Computed values

Task: estimate the r²SCAN result for Cl substituting for Si at the coincidence interface of C54 TiSi2(001) with Si-terminated 3C-SiC(111) (most stable site, one solute atom per 0.59 nm², matched at 3:7 surface cells, rotated by 10.7°, SiC strained by 1.6% and 1%, with a the shortest axis and c the longest) (remark: an idealized interface, with no sites tried inside the SiC).
Answer: shortest Cl-Ti distance from the solute 2.44 Å, shortest Cl-Si distance from the solute 2.76 Å, shortest Cl-C distance from the solute 3.29 Å, Bader charge of the Cl solute -0.79 e, Hirshfeld magnetic moment of the Cl solute 0.00 μB and Voronoi volume of the Cl solute 16.1 Å³